Simulation summary

At the SevenNet-l3i5 (machine-learned potential) level, tetragonal La2TiN2TeS in I4mm, No. 107 shows an energy of mixing from La2TiN2S2 and La2TiN2Te2 in the I4/mmm structure of 2.206 meV/atom.